Compound; System; Method; Remark; Solute segregation energy, referenced to a substitutional site in bulk NiSi (negative values favour segregation) [eV]
Al substitution for Ni at the (110) TB in MnP-type NiSi; Ni-site substitution at the site of greatest compression, GB area per solute 0.68 nm²; r²SCAN; not checked against measurements; -0.09